iron aluminum indium carbide Fe6AlInC2 in Fm-3m, substitutional Hf impurity at the Fe site, 8.33% Hf / DFT (PBEsol) / mean distance between the dopant and its 2 nearest neighbours 2.111 Å / per-atom volume change ΔV/V0 6.232 %
silver copper oxide Ag3Cu5O4 in P2/m, substitutional Pb impurity at the Ag site (site 2 of 3), 1 in 6 / DFT (PBE) / mean distance between the dopant and its 2 nearest neighbours 2.444 Å / per-atom volume change ΔV/V0 3.047 %
K2TaSbO6 in Fm-3m, substitutional Cl impurity at the O site, 1 in 24 / DFT (PBEsol) / mean distance between the dopant and its 2 nearest neighbours 2.306 Å / per-atom volume change ΔV/V0 5.245 %
S in P3121, Sb substituting for S, 1 in 27 / DFT (PBE) / mean distance between the dopant and its 2 nearest neighbours 2.467 Å / per-atom volume change ΔV/V0 4.558 %
iron nickel boride FeNiB2 in Pmc2_1, substitutional S impurity at the B site (site 1 of 2), 25% S / DFT (PBE) / mean distance between the dopant and its 2 nearest neighbours 2.010 Å / per-atom volume change ΔV/V0 25.14 %
ditantalum pentoxide in Cmmm, substitutional P impurity at the O site (site 1 of 3), 20% P / DFT (PBE) / mean distance between the dopant and its 2 nearest neighbours 2.454 Å / per-atom volume change ΔV/V0 38.18 %
barium silver tin selenide BaAg2SnSe4 in I222, substitutional Cd impurity at the Ag site, 12.5% Cd / DFT (PBE) (remark: doubtful) / mean distance between the dopant and its 2 nearest neighbours 2.646 Å
AgCd2CCl in Pm, substitutional Hg impurity at the Ag site, 1 in 6 / DFT (r2SCAN) (remark: doubtful) / mean distance between the dopant and its 2 nearest neighbours 2.154 Å
Ba2ZrHfO6 in P4/mmm, Cl substituting for O (next to 1 Hf and 1 Zr), 16.7% Cl / DFT (PBE) / mean distance between the dopant and its 2 nearest neighbours 3.032 Å / per-atom volume change ΔV/V0 27.74 %